Simulation summary

When an O vacancy with 2 added H near the interface of Al2O3 on Ga-terminated GaAs(001) (0.1 Å into the amorphous Al2O3 from interface 1, the upper cation-terminated (001) face of GaAs against Al2O3) is calculated with HSE (remark: one site in one model; includes a wider rearrangement of the stack; a lower structure may be missing; not checked against measurements), the binding energy (positive if bound) relative to 2 separate atoms of interstitial H 5.5 Å into the amorphous Al2O3 (Fermi level at mid-gap of GaAs) is 0.03 eV and the binding energy (positive if bound) relative to 2 separate atoms of interstitial H 5.5 Å into the amorphous Al2O3 (Fermi level at the CBM of GaAs) is 1.91 eV.